Calculated properties

Ag2GeO2 (C2/c), [001] axis strained uniaxially by +2%; PBEsol; unit-cell parameter a: 8.074 Å; unit-cell edge length b: 8.519 Å; c: 5.640 Å; mass density: 6.987 g/cm3; average nearest-neighbor distance ⟨dNN⟩: 1.994 Å; min. O–1NN distance: 1.919 Å
Ta3TiVC5 (I4mm), [001] axis strained uniaxially by +0.75%; PBE; unit-cell parameter a: 3.114 Å; c: 22.14 Å; mass density: 10.86 g/cm3; average nearest-neighbor distance ⟨dNN⟩: 2.175 Å; min. V–1NN distance: 2.170 Å; distance from V to its farthest first-shell neighbor: 2.202 Å
PtNi3Si4 (Pmc2_1), biaxial ε∥ = +1.5%, (001) plane; PBE; unit-cell parameter a: 3.461 Å; unit-cell edge length b: 11.70 Å; c: 5.221 Å; mass density: 7.593 g/cm3; average nearest-neighbor distance ⟨dNN⟩: 2.328 Å; min. Pt–1NN distance: 2.391 Å
WV3Si2Ge2 (Pm); r2SCAN; unit-cell parameter a: 4.817 Å; unit-cell edge length b: 3.064 Å; c: 7.633 Å; mass density: 7.932 g/cm3; average nearest-neighbor distance ⟨dNN⟩: 2.521 Å; interaxial angle β in the conventional cell: 90.19 deg